Relaxed structures from a DFT study of Pd on Si's site at the 30° Shockley partial in Si (Fd-3m)

They can include metastable forms and reference structures, such as a clean host or a free molecule. Learned potentials proposed many of the starting structures, and made any amorphous part.

The defect in the dipole's cell (PdSi575, charge +2), relaxed in r2SCAN:
576
Lattice="20.5541 -18.8822 0.9265 19.5229 18.8822 -0.7957 0 0 15.3992" pbc="T T T"
Si 11.99 9.031 -0.332
Si 27.567 9.827 -0.259
Si 16.496 5.889 -0.16
Si 25.385 6.669 -0.168
Si 25.362 9.02 -0.184
Si 14.229 9.812 -0.217
Si 14.254 12.183 -0.205
Si 16.549 3.531 -0.09
Si 23.234 3.528 -0.066
Si 23.174 5.882 -0.125
Si 18.723 6.665 -0.129
Si 18.703 9.023 -0.149
Si 20.927 9.804 -0.142
Si 20.936 12.163 -0.116
Si 16.497 12.949 -0.133
Si 23.154 12.95 -0.14
Si 16.553 15.309 -0.059
Si 23.191 15.308 -0.072
Si 21.024 2.74 -0.047
Si 18.792 16.102 -0.033
Si 12.376 -0.408 0.138
Si 18.922 -0.397 0.079
Si 14.55 0.39 0.065
Si 21.13 0.384 0.063
Si 25.777 -2.747 0.247
Si 12.422 -2.776 0.264
Si 10.287 -6.032 0.437
Si 10.282 -3.723 0.434
Si 30.356 -3.413 0.39
Si 30.341 -5.819 0.475
Si 8.046 -6.723 0.554
Si 32.669 -2.689 0.623
Si 5.873 -2.768 0.664
Si 5.947 -0.387 0.84
Si 3.778 0.412 0.936
Si 39.514 -0.412 1.073
Si 37.309 0.386 1.117
Si 4.059 2.766 1.163
Si 6.328 3.534 1.238
Pd 32.739 -0.433 1.314
Si 6.376 5.899 1.316
Si 33.118 3.606 1.462
Si 33.136 5.945 1.494
Si 8.626 6.654 1.511
Si 28.705 6.717 1.626
Si 28.689 9.056 1.638
Si 10.876 9.854 1.563
Si 9.182 -0.619 1.711
Si 10.947 2.697 1.675
Si 30.916 2.874 1.724
Si 13.133 5.882 1.671
Si 26.51 5.894 1.746
Si 15.363 6.669 1.748
Si 15.353 9.032 1.72
Si 24.252 9.799 1.748
Si 13.171 3.518 1.756
Si 26.562 3.539 1.804
Si 19.842 5.88 1.804
Si 22.06 6.662 1.799
Si 22.036 9.017 1.781
Si 17.586 9.807 1.771
Si 17.603 12.168 1.796
Si 24.252 12.15 1.768
Si 19.831 12.952 1.814
Si 24.501 0.388 1.943
Si 17.68 2.744 1.857
Si 24.361 2.743 1.858
Si 19.899 3.524 1.866
Si 19.882 15.311 1.888
Si 22.106 16.107 1.871
Si 15.598 -0.399 2.038
Si 22.29 -0.4 1.976
Si 28.968 -0.366 1.976
Si 11.243 0.372 2.035
Si 17.806 0.39 2
Si 17.948 -16.129 2.107
Si 20.174 -15.325 2.082
Si 20.186 -3.534 2.109
Si 15.728 -2.753 2.126
Si 22.407 -2.755 2.113
Si 20.235 -12.966 2.159
Si 15.821 -12.159 2.213
Si 22.465 -12.18 2.169
Si 15.824 -9.809 2.237
Si 22.49 -9.817 2.197
Si 18.04 -9.028 2.196
Si 24.724 -9.037 2.24
Si 18.02 -6.672 2.18
Si 24.721 -6.672 2.215
Si 13.572 -5.904 2.244
Si 20.239 -5.891 2.168
Si 13.527 -3.551 2.191
Si 26.937 -3.518 2.202
Si 26.956 -5.883 2.288
Si 9.168 -2.878 2.324
Si 29.175 -2.698 2.278
Si 29.202 -9.844 2.392
Si 11.389 -9.065 2.356
Si 11.375 -6.726 2.373
Si 31.448 -6.641 2.439
Si 6.94 -5.953 2.496
Si 6.959 -3.614 2.54
Si 31.021 0.669 2.529
Si 33.681 -5.846 2.61
Si 33.722 -3.445 2.653
Si 7.25 0.372 2.689
Si 35.992 -2.749 2.785
Si 2.704 -0.405 2.852
Si 0.508 0.398 2.904
Si 36.119 -0.383 2.991
Si 7.474 2.711 3.146
Si 33.92 0.482 3.182
Si 34.17 2.819 3.378
Si 32.031 6.718 3.442
Si 9.746 3.438 3.53
Si 9.751 5.83 3.469
Si 11.989 9.038 3.515
Si 29.795 3.737 3.599
Si 29.787 6.042 3.571
Si 11.986 6.655 3.567
Si 14.222 9.836 3.621
Si 27.582 9.814 3.589
Si 14.238 12.216 3.628
Si 14.316 2.737 3.721
Si 27.665 2.772 3.736
Si 16.492 5.884 3.688
Si 23.184 5.881 3.722
Si 18.719 6.662 3.72
Si 25.396 6.673 3.676
Si 18.704 9.022 3.697
Si 25.369 9.025 3.663
Si 20.928 9.805 3.706
Si 20.942 12.165 3.729
Si 16.485 12.968 3.712
Si 23.164 12.951 3.706
Si 21.031 2.741 3.799
Si 16.543 3.524 3.761
Si 23.241 3.525 3.778
Si 16.534 15.33 3.787
Si 23.214 15.311 3.77
Si 18.774 16.11 3.818
Si 18.962 -0.396 3.915
Si 25.565 -0.397 3.905
Si 14.44 0.387 3.945
Si 21.171 0.386 3.896
Si 27.752 0.404 3.851
Si 21.267 -16.117 4
Si 23.509 -15.322 4.019
Si 19.063 -2.751 4.023
Si 12.225 -0.426 4.043
Si 16.872 -15.311 4.057
Si 16.913 -12.953 4.124
Si 23.574 -12.961 4.097
Si 19.134 -12.172 4.092
Si 19.148 -9.812 4.119
Si 21.373 -9.033 4.119
Si 21.359 -6.673 4.101
Si 16.907 -5.892 4.106
Si 23.587 -5.896 4.125
Si 16.852 -3.538 4.05
Si 23.543 -3.537 4.057
Si 12.415 -2.772 4.121
Si 25.77 -2.746 4.092
Si 25.816 -12.185 4.157
Si 25.846 -9.816 4.178
Si 14.716 -9.028 4.171
Si 14.695 -6.678 4.158
Si 28.099 -6.654 4.241
Si 12.51 -9.832 4.255
Si 28.086 -9.035 4.291
Si 10.245 -5.912 4.293
Si 30.335 -5.83 4.335
Si 10.224 -3.551 4.296
Si 30.355 -3.44 4.275
Si 8.045 -6.722 4.405
Si 5.916 -2.789 4.504
Si 32.628 -2.691 4.621
Si 6.126 -0.426 4.626
Si 3.915 0.393 4.735
Si 39.436 -0.4 4.926
Si 30.902 0.667 4.929
Si 37.22 0.404 4.979
Si 4.079 2.757 5
Si 32.951 -0.374 5.126
Si 6.341 3.522 5.07
Si 6.383 5.891 5.156
Si 33.121 3.657 5.318
Si 33.134 5.983 5.363
Si 8.629 6.649 5.356
Si 10.874 9.845 5.415
Si 10.919 2.683 5.539
Si 30.918 2.93 5.465
Si 13.124 5.872 5.521
Si 28.694 6.736 5.53
Si 28.685 9.07 5.516
Si 13.156 3.503 5.609
Si 19.845 5.88 5.649
Si 26.501 5.902 5.604
Si 15.356 6.666 5.592
Si 22.063 6.66 5.643
Si 15.349 9.033 5.556
Si 22.037 9.016 5.627
Si 17.584 9.806 5.614
Si 24.252 9.797 5.596
Si 24.249 12.147 5.621
Si 17.603 12.169 5.632
Si 17.685 2.744 5.701
Si 24.349 2.745 5.716
Si 19.903 3.523 5.711
Si 26.546 3.548 5.655
Si 19.834 12.953 5.656
Si 19.889 15.313 5.724
Si 22.116 16.109 5.707
Si 15.633 -0.399 5.843
Si 22.264 -0.4 5.848
Si 28.95 -0.353 5.759
Si 17.832 0.39 5.82
Si 24.467 0.39 5.828
Si 20.169 -15.323 5.937
Si 17.938 -16.117 5.967
Si 20.232 -12.962 6.011
Si 22.462 -12.176 6.021
Si 22.489 -9.814 6.048
Si 18.043 -9.022 6.049
Si 18.019 -6.668 6.035
Si 20.238 -5.89 6.02
Si 13.534 -3.554 6.039
Si 20.184 -3.533 5.96
Si 15.733 -2.754 5.967
Si 22.404 -2.755 5.964
Si 11.089 0.352 5.983
Si 15.827 -12.146 6.066
Si 15.826 -9.798 6.09
Si 24.722 -9.035 6.091
Si 24.719 -6.67 6.066
Si 13.578 -5.907 6.088
Si 26.953 -5.88 6.138
Si 26.924 -3.512 6.057
Si 29.158 -2.69 6.129
Si 29.201 -9.851 6.24
Si 11.389 -9.064 6.184
Si 11.378 -6.727 6.175
Si 31.446 -6.655 6.298
Si 6.935 -5.956 6.35
Si 9.144 -2.871 6.301
Si 6.942 -3.618 6.418
Si 33.689 -5.889 6.488
Si 33.726 -3.519 6.558
Si 2.756 -0.402 6.638
Si 7.087 0.398 6.639
Si 35.989 -2.762 6.654
Si 0.552 0.399 6.698
Si 36.152 -0.4 6.931
Si 9.139 -0.618 6.952
Si 7.444 2.726 7.016
Si 33.958 0.428 7.097
Si 34.158 2.789 7.208
Si 9.742 5.831 7.323
Si 32.024 6.737 7.307
Si 9.729 3.444 7.386
Si 29.835 3.59 7.446
Si 29.819 5.94 7.425
Si 11.981 6.648 7.418
Si 11.99 9.027 7.364
Si 27.566 9.832 7.445
Si 16.498 5.887 7.531
Si 25.384 6.672 7.531
Si 18.705 9.022 7.542
Si 25.361 9.023 7.516
Si 14.231 9.805 7.473
Si 14.258 12.172 7.482
Si 14.329 2.737 7.567
Si 27.655 2.774 7.582
Si 16.551 3.53 7.605
Si 23.23 3.528 7.632
Si 23.173 5.883 7.574
Si 18.724 6.663 7.566
Si 20.928 9.803 7.554
Si 20.937 12.163 7.576
Si 16.499 12.947 7.559
Si 23.156 12.949 7.555
Si 16.56 15.307 7.632
Si 23.193 15.308 7.621
Si 25.623 -0.394 7.748
Si 27.824 0.425 7.678
Si 21.021 2.74 7.651
Si 18.8 16.103 7.663
Si 21.28 -16.118 7.841
Si 12.377 -0.409 7.838
Si 18.922 -0.396 7.776
Si 14.552 0.39 7.764
Si 21.131 0.384 7.757
Si 16.857 -15.314 7.915
Si 23.52 -15.326 7.857
Si 23.579 -12.965 7.941
Si 19.131 -12.175 7.944
Si 16.844 -3.534 7.902
Si 23.537 -3.535 7.908
Si 19.055 -2.751 7.875
Si 25.762 -2.747 7.946
Si 16.909 -12.956 7.979
Si 25.821 -12.194 8.001
Si 19.148 -9.815 7.971
Si 25.845 -9.824 8.025
Si 14.71 -9.029 8.026
Si 21.372 -9.033 7.97
Si 14.685 -6.678 8.013
Si 21.359 -6.673 7.951
Si 16.897 -5.89 7.959
Si 23.585 -5.895 7.976
Si 12.423 -2.776 7.964
Si 12.491 -9.804 8.114
Si 28.083 -9.042 8.139
Si 28.09 -6.662 8.091
Si 10.289 -6.033 8.139
Si 10.283 -3.724 8.135
Si 30.33 -3.448 8.129
Si 30.324 -5.838 8.187
Si 8.046 -6.719 8.256
Si 5.875 -2.77 8.36
Si 32.6 -2.717 8.491
Si 5.944 -0.388 8.532
Si 3.775 0.411 8.624
Si 39.554 -0.412 8.758
Si 37.366 0.394 8.81
Si 4.057 2.764 8.861
Si 6.325 3.53 8.936
Si 32.817 -0.384 8.998
Si 6.374 5.895 9.014
Si 33.115 3.611 9.172
Si 33.133 5.949 9.206
Si 8.623 6.646 9.211
Si 28.694 6.735 9.343
Si 28.684 9.07 9.349
Si 10.874 9.834 9.263
Si 9.179 -0.62 9.41
Si 10.946 2.695 9.373
Si 30.907 2.88 9.391
Si 13.133 5.878 9.368
Si 15.367 6.658 9.442
Si 15.359 9.017 9.407
Si 24.251 9.8 9.448
Si 13.171 3.515 9.454
Si 26.545 3.548 9.508
Si 19.841 5.881 9.503
Si 26.502 5.902 9.451
Si 22.06 6.661 9.499
Si 22.035 9.017 9.479
Si 17.59 9.799 9.464
Si 17.611 12.158 9.484
Si 24.251 12.151 9.468
Si 19.837 12.947 9.509
Si 17.68 2.746 9.557
Si 24.348 2.746 9.561
Si 19.9 3.523 9.566
Si 19.894 15.307 9.581
Si 22.115 16.106 9.567
Si 15.601 -0.398 9.738
Si 22.271 -0.4 9.682
Si 28.833 -0.379 9.664
Si 11.241 0.37 9.734
Si 17.81 0.391 9.7
Si 24.474 0.39 9.653
Si 17.963 -16.12 9.808
Si 20.185 -15.323 9.781
Si 20.181 -3.535 9.81
Si 15.729 -2.753 9.826
Si 22.399 -2.755 9.813
Si 20.24 -12.964 9.859
Si 15.822 -12.159 9.92
Si 22.468 -12.181 9.869
Si 15.823 -9.808 9.941
Si 22.488 -9.819 9.898
Si 18.04 -9.028 9.898
Si 24.72 -9.042 9.94
Si 18.018 -6.673 9.882
Si 24.711 -6.679 9.916
Si 13.572 -5.903 9.947
Si 20.237 -5.892 9.869
Si 13.528 -3.549 9.892
Si 26.904 -3.529 9.909
Si 26.941 -5.893 9.99
Si 9.167 -2.878 10.024
Si 29.127 -2.709 9.986
Si 30.894 0.615 9.978
Si 29.199 -9.855 10.091
Si 11.388 -9.062 10.069
Si 11.375 -6.724 10.08
Si 31.45 -6.668 10.14
Si 6.939 -5.952 10.198
Si 6.957 -3.613 10.24
Si 33.702 -5.921 10.324
Si 33.751 -3.559 10.382
Si 7.244 0.369 10.387
Si 36.016 -2.788 10.488
Si 2.72 -0.407 10.548
Si 0.529 0.396 10.602
Si 36.293 -0.435 10.717
Si 34.129 0.366 10.83
Si 7.471 2.708 10.846
Si 34.197 2.744 11.041
Si 9.743 3.433 11.23
Si 9.749 5.823 11.169
Si 32.034 6.699 11.159
Si 11.991 9.023 11.214
Si 29.797 3.711 11.284
Si 29.789 6.021 11.27
Si 11.985 6.644 11.267
Si 14.235 9.789 11.32
Si 27.579 9.817 11.299
Si 14.266 12.149 11.323
Si 14.316 2.738 11.422
Si 27.655 2.768 11.43
Si 16.492 5.884 11.389
Si 23.181 5.883 11.425
Si 18.719 6.662 11.42
Si 25.392 6.675 11.383
Si 18.704 9.021 11.397
Si 25.365 9.027 11.367
Si 20.927 9.804 11.406
Si 20.943 12.164 11.429
Si 16.502 12.933 11.409
Si 23.164 12.951 11.407
Si 21.029 2.742 11.503
Si 16.543 3.525 11.462
Si 23.238 3.526 11.485
Si 16.567 15.29 11.479
Si 23.214 15.311 11.472
Si 18.796 16.098 11.515
Si 18.961 -0.395 11.621
Si 25.532 -0.4 11.62
Si 14.44 0.387 11.645
Si 21.169 0.387 11.607
Si 27.705 0.402 11.56
Si 21.269 -16.119 11.703
Si 23.51 -15.324 11.72
Si 19.061 -2.751 11.726
Si 12.225 -0.425 11.743
Si 16.877 -15.326 11.757
Si 16.916 -12.967 11.826
Si 23.573 -12.963 11.798
Si 19.134 -12.178 11.792
Si 19.146 -9.819 11.82
Si 21.37 -9.037 11.82
Si 21.353 -6.678 11.802
Si 16.905 -5.894 11.808
Si 23.579 -5.9 11.827
Si 16.851 -3.539 11.752
Si 23.528 -3.542 11.76
Si 12.415 -2.771 11.821
Si 25.747 -2.749 11.797
Si 25.815 -12.189 11.858
Si 25.843 -9.822 11.878
Si 14.714 -9.033 11.875
Si 14.694 -6.682 11.861
Si 28.091 -6.667 11.938
Si 12.511 -9.846 11.964
Si 28.082 -9.045 11.99
Si 10.243 -5.908 11.996
Si 30.329 -5.852 12.027
Si 10.222 -3.548 11.997
Si 30.343 -3.467 11.96
Si 8.042 -6.718 12.11
Si 5.915 -2.788 12.205
Si 32.631 -2.766 12.292
Si 6.125 -0.426 12.33
Si 3.913 0.393 12.442
Si 30.957 0.591 12.433
Si 39.498 -0.417 12.642
Si 33.004 -0.453 12.708
Si 37.302 0.38 12.698
Si 4.078 2.756 12.703
Si 6.34 3.52 12.772
Si 6.382 5.889 12.857
Si 33.145 3.556 13.011
Si 30.936 2.84 13.11
Si 33.147 5.909 13.059
Si 8.628 6.644 13.057
Si 10.872 9.834 13.113
Si 10.919 2.683 13.239
Si 13.123 5.87 13.224
Si 28.703 6.715 13.232
Si 28.689 9.055 13.217
Si 13.156 3.502 13.31
Si 26.503 5.897 13.306
Si 15.358 6.66 13.299
Si 22.06 6.662 13.346
Si 15.352 9.024 13.268
Si 22.034 9.017 13.33
Si 17.586 9.8 13.319
Si 24.25 9.798 13.299
Si 24.247 12.148 13.324
Si 17.608 12.161 13.342
Si 29.001 -0.362 13.403
Si 17.684 2.746 13.404
Si 24.354 2.743 13.419
Si 19.902 3.525 13.415
Si 26.552 3.543 13.358
Si 19.843 5.881 13.352
Si 19.836 12.948 13.36
Si 19.893 15.307 13.432
Si 22.118 16.107 13.412
Si 15.632 -0.399 13.544
Si 17.83 0.392 13.524
Si 20.167 -15.328 13.641
Si 22.269 -0.401 13.563
Si 24.474 0.388 13.552
Si 17.94 -16.135 13.671
Si 20.231 -12.968 13.713
Si 22.461 -12.179 13.723
Si 22.487 -9.817 13.749
Si 18.038 -9.032 13.75
Si 18.016 -6.676 13.736
Si 20.235 -5.894 13.722
Si 13.533 -3.554 13.739
Si 20.181 -3.537 13.663
Si 26.92 -3.516 13.748
Si 15.732 -2.754 13.668
Si 22.4 -2.756 13.669
Si 11.088 0.352 13.683
Si 15.823 -12.17 13.766
Si 15.823 -9.816 13.791
Si 24.721 -9.037 13.791
Si 24.718 -6.672 13.765
Si 13.576 -5.907 13.788
Si 26.952 -5.882 13.834
Si 29.153 -2.696 13.807
Si 29.2 -9.856 13.939
Si 11.388 -9.066 13.884
Si 11.377 -6.729 13.875
Si 31.446 -6.668 13.989
Si 9.142 -2.868 14.002
Si 6.932 -5.953 14.053
Si 6.94 -3.616 14.121
Si 33.706 -5.959 14.161
Si 33.765 -3.612 14.192
Si 36.016 -2.806 14.329
Si 7.086 0.399 14.342
Si 2.762 -0.405 14.354
Si 0.56 0.394 14.426
Si 36.172 -0.447 14.595
Si 9.139 -0.616 14.654
Si 7.445 2.728 14.717
Si 33.931 0.208 14.769
Si 34.121 2.64 14.929
Si 9.743 5.833 15.024
Si 32.033 6.712 14.988
Si 9.729 3.445 15.087
Si 29.87 3.522 15.127
Si 29.839 5.89 15.113
Si 11.982 6.651 15.12
Si 14.328 2.738 15.268
Si 27.676 2.759 15.276
Si 27.92 0.417 15.374
Si 21.28 -16.12 15.547
Si 25.687 -0.394 15.451
Si 16.815 -15.37 15.616
Si 23.52 -15.325 15.56
Si 23.58 -12.963 15.642
Si 19.116 -12.195 15.644
Si 16.843 -3.536 15.602
Si 23.546 -3.534 15.608
Si 19.054 -2.752 15.576
Si 16.891 -12.996 15.678
Si 25.823 -12.19 15.702
Si 19.141 -9.829 15.67
Si 25.849 -9.819 15.725
Si 14.708 -9.035 15.722
Si 21.367 -9.04 15.67
Si 14.683 -6.683 15.711
Si 21.359 -6.678 15.651
Si 16.895 -5.893 15.658
Si 23.588 -5.895 15.676
Si 12.494 -9.822 15.803
Si 28.09 -9.034 15.837
Si 28.1 -6.649 15.785
